{"formula": "Ir self-diffusion along the Σ11 (113)[1-10] symmetric tilt grain boundary in fcc Ir", "xc": "r²SCAN", "remark": "this method missed its lab check", "Q along [1-10] (formation + migration) [eV]": 2.58, "Q along [33-2] (formation + migration) [eV]": 3.81, "change in diffusion activation energy from bulk to boundary (direction of lowest activation energy) [eV]": -1.75}